1. Zr2VCu3 (space group R-3m): HSE06 net magnetization 0.16 μ_B/atom
2. GaFeMn$_{2}$ (space group Fm-3m), (110)-oriented surface, film 8.2 angstroms in thickness: SOGGA (remark: doubtful: it includes the strain energy of another functional's geometry) surface energy 2.36 J m⁻²
3. MoWGe$_{4}$ (space group P4/mmm), (110)-oriented surface, film 9.3 angstroms in thickness: PBEsol workfunction 4.46 eV
4. CrTi$_{2}$ (space group I4/mmm), (101)-oriented surface, film 14.5 angstroms in thickness: r²SCAN+rVV10 electronic DOS in a window of about ±0.2 eV centered on the Fermi energy 1.462 states/eV per atom
5. PbSrSe$_{2}$ (space group P4/mmm): PBEsol frequency of the lowest Γ-point optical mode (negative values denote imaginary frequencies) 39.06 cm^-1
6. Sc$_{2}$Si$_{3}$ (space group Fdd2), Lu at the Sc position, 1 in every 12 substituted: HISS electronic DOS in a window of about ±0.4 eV centered on the Fermi energy 0.272 states/eV per atom
7. monoclinic TaInO$_{4}$, Y at the Ta position, 1 in every 4 substituted: HSE06 calculated largest E$_{g}$ near the Fermi energy 3.301 eV, calculated E$_{gap}$ (HOMO-LUMO) 1.583 eV, net spin magnetization integrated over the cell 2 μB, largest on-site spin moment 0.738 μB
8. NiZrB$_{4}$ (space group Cmmm), Pt at the Ni position, 1 in every 4 substituted: PBEsol electronic DOS in a window of about ±0.4 eV centered on the Fermi energy 0.289 states/eV per atom
9. Ag2 K1 P2 Rb3 (space group Pm, no. 6), neutral Va_K center, cell size N_atoms = 32: PBEsol net spin magnetization integrated over the cell 1 μB, largest on-site spin moment 0.086 μB
10. WVN$_{2}$ (space group P3m1), neutral W vacancy defect (site 3 of 3), supercell of 48 atoms: r²SCAN+D3(BJ) electronic DOS in a window of about ±0.4 eV centered on the Fermi energy 0.345 states/eV per atom
11. Pt$_{3}$NiGe$_{2}$ (space group Pmc2$_{1}$): PBEsol bulk modulus B$_{0}$ 189 GPa
12. Co$_{3}$RhMn$_{4}$ (space group I4/mmm), (100)-oriented surface, film 10.1 angstroms in thickness: BEEF-vdW (remark: doubtful: it includes the strain energy of another functional's geometry) surface energy 2.31 J m⁻²
13. Na$_{3}$BrI$_{2}$ (space group Immm), (001)-oriented surface, film 13.3 angstroms in thickness: HSEsol valence band maximum below the vacuum level 6.45 eV
14. InZnY$_{2}$ (space group P4/mmm), (110)-oriented surface, film 7.6 angstroms in thickness: PBEsol surface energy 1.13 J m⁻²
15. AlInTe$_{3}$ (space group P2$_{1}$/c), (001)-oriented surface, film 11.1 angstroms in thickness: r²SCAN+D4 valence band maximum below the vacuum level 5.43 eV
16. Cu$_{2}$GeSeTe$_{2}$ (space group Cm): PBEsol electronic DOS in a window of about ±0.4 eV centered on the Fermi energy 0.281 states/eV per atom